Calculated properties

r2SCAN+D3(BJ) run on AcOH (space group R-3m) finished: E_f = -2.39 eV per atom
MACE-MPA-0 (machine-learned potential) run on monoclinic InGa3SbAs3 (space group Pm, no. 6) finished: volume per atom = 26.8 Å^3/atom
DD-RSH-CAM run on monoclinic C2HgN2S2 (space group C2/m, no. 12), at 1 gigapascals finished: calculated smallest valence-to-conduction band gap at the same k-point = 4.671 eV
MACE-MPA-0 (machine-learned potential) run on hexagonal RuCu3 (space group P-6m2, no. 187) finished: lowest zone-center optical phonon frequency (negative if imaginary) = 78.89 cm⁻¹
DFT-PBEsol run on orthorhombic Sc2AgCu (space group Cmcm, no. 63) finished: electronic DOS in a window of about ±0.2 eV centered on the Fermi energy = 0.746 states/eV per atom, Voigt–Reuss–Hill shear modulus = 31.94 GPa, VRH-averaged elastic modulus E = 86.05 GPa, Hill-averaged Poisson ratio = 0.347, longitudinal sound velocity vl (polycrystalline) = 4.757 km/s, polycrystalline transverse sound velocity = 2.302 km/s
DFT-PBEsol run on ScIn2N3 (space group P-3m1), -2.25% biaxial strain in the (0001) plane (remark: without LO-TO splitting) finished: highest Γ-point phonon frequency = 614 cm⁻¹
DFT-PBEsol run on GdY5Ag4Al2 (space group I4/mmm) finished: K0 = 72 GPa
DFT-r2SCAN run on MoPt5 (space group Cmmm) finished: lowest zone-center optical phonon frequency (negative if imaginary) = 91.04 cm⁻¹
LDA+U run on trigonal MgCdZnO3 (space group P3m1, no. 156) finished: effective mass of electrons = 0.18 m₀
DFT-HSE06 run on wurtzite BeTe, (0001)-plane biaxial strain: +2.4%, cell clamped out of plane finished: calculated band gap = 2.95 eV; vs expt.: unstrained BeTe (F-43m): band gap 2.8 eV (indirect)
DFT-HSE06 run on orthorhombic Ba2PbF6 (space group Immm, no. 71), biaxial ε∥ = +1.6%, (010) plane (remark: without LO-TO splitting) finished: highest Γ-point phonon frequency = 303 cm⁻¹
BLYP run on cubic CdPdNiIn (space group F-43m, no. 216), cell parameters taken from MgPdNiIn finished: net spin moment = 0.00 μ_B/atom
SevenNet-l3i5 (machine-learned potential) run on Sr2IrGa (space group R3m) finished: lowest zone-center optical phonon frequency (negative if imaginary) = 68.40 cm⁻¹
DFT-HSE06 run on rhombohedral BaAlCu2 (space group R3m, no. 160) (remark: without LO-TO splitting) finished: highest Γ-point phonon frequency = 264 cm⁻¹
HSE12s run on orthorhombic Ta2V2CN3 (space group Pmm2, no. 25) finished: calculated band gap = 0.00 eV
DFT-PBEsol run on monoclinic RbLiZnO2 (space group C2/m, no. 12) finished: effective mass of electrons = 0.33 m₀
PET-MAD-S 1.6 (machine-learned potential) run on monoclinic Al2InB2As5 (space group Cm, no. 8) finished: E_f = -0.17 eV per atom
r2SCAN+D3(BJ) run on GaAlP2 (space group R3m), -0.75% biaxial strain in the (0001) plane finished: volume per atom = 20.1 Å^3/atom
DFT-PBEsol run on tetragonal GaAl4P5 (space group I-4m2, no. 119) finished: E_f = -0.54 eV per atom
DFT-PBEsol run on monoclinic Rb2Ga2SeTe3 (space group C2, no. 5) (remark: without LO-TO splitting) finished: highest Γ-point phonon frequency = 234 cm⁻¹
DFT-r2SCAN run on orthorhombic BaCdSn (space group Cmcm, no. 63) finished: calculated band gap = 0.00 eV
DFT-r2SCAN run on orthorhombic SiC (space group Imm2, no. 44), at 8 gigapascals finished: lattice parameter along the a axis = 3.033 Å, unit-cell parameter b = 5.580 Å, c lattice constant = 5.131 Å, density = 3.067 g/cm³, ⟨dNN⟩ = 1.731 Å, shortest Si–X distance (X in the first shell) = 1.856 Å; vs expt.: SiC (phase not stated) at ambient pressure: density 3.22 g/cm³ (true density)
DFT (LDA) run on NbRu2Al (space group Fm-3m), -1.6% uniaxial strain along [001] finished: electronic DOS in a window of about ±0.2 eV centered on the Fermi energy = 0.089 states/eV per atom, E_strain = 3.985 meV atom⁻¹, uniaxial tensile stress (negative in compression) = -5.785 GPa
DFT-PBEsol run on tetragonal Mn2GeTe4 (space group I-42m, no. 121) finished: polycrystalline transverse sound velocity = 1.417 km/s, Debye temperature derived from elastic moduli = 152.4 K